Compound & Symmetry & Case & Method & Remark & Hole effective mass mh* harmonically averaged over directions [mₑ] \\
\hline
sodium chloride & - & - & LDA & - & 1.185 \\
KTlTeCl₆ & F-43m & superlattice period 1 + 1 & PW91 & - & 2.207 \\
B3 aluminum phosphide & - & - & revPBE & - & 0.348 \\
Th₂N₂BrCl & P2₁/m & superlattice period 2 + 2 & GGA-PBEsol & doubtful & 1.121 \\